DFT results

hexagonal InNbS2 (space group P-6m2) by r2SCAN+rVV10 → enthalpy of formation -1.06 eV atom⁻¹
orthorhombic Sr2ZnS3 (space group Pnma) by r2SCAN+rVV10 → enthalpy of formation -1.96 eV atom⁻¹
monoclinic CaGa2O4 (space group P2_1) by r2SCAN+rVV10 → lowest optic-mode frequency ω_opt,min 76 cm-1, highest Γ-point phonon frequency including LO–TO splitting 805 cm-1, total bandwidth of hyperbolic dispersion 427 cm-1, frequency of the softest polar mode 76 cm-1
Ba3Ti2O7 (space group I4/mmm), element: Ti by harmonic phonons in HSE06 (as a correction to r2SCAN's) → minimum Γ-point optical mode frequency with the HSE06 hybrid functional (imaginary modes negative) -178 cm-1, HSE06 hybrid-functional frequency of the top Gamma-point mode excluding the LO shift 622 cm-1, phonon ω_min over cell-doubling q (HSE06, < 0 if imaginary) -179 cm-1, frequency of the most unstable phonon mode in HSE06 (negative, or 0 if all modes are stable) -179 cm-1, highest HSE06 phonon frequency 751 cm-1